Simulation summary

formula & space group & method & highest longitudinal piezoelectric stress constant [C/m2] & d$_{33}$,max [pC/N] & piezoelectric voltage coefficient g$_{33}$ along the direction of its maximum [mV m/N] & largest shear component of the piezoelectric tensor d$_{ij}$ [pC/N] & hydrostatic piezoelectric strain constant [pC/N] & maximum electromechanical coupling coefficient k_t² [%] \\
\hline
Sc$_{3}$MoN$_{4}$ & I$\bar{4}$3m & r²SCAN & 0.00 & 0.0 & 0.0 & 0.0 & 0.0 & 0.0 \\